Calculated properties

With DFT (r2SCAN), we obtain for MnSe₂ in Fd3̄m a net spin moment of 1.0 μB/atom. In experiments on MnSe2 (P-3m1), the saturation moment per atom is 1.3 μB (monolayer, film, approximate, MBE-grown on GaSe-seeded GaAs).